Simulation summary

Compound  Functional  Remark  ΔH_rxn at 298 K [kJ/mol]
vapor-phase conversion of PtCl2(CO) into Pt(NH2)2Cl2(CO) via N2H4 oxidative addition  r²SCAN-D4//ωB97X-D3(BJ)  the same calculation in ωB97M-V missed its lab check on transition metals' reaction enthalpies  -55.6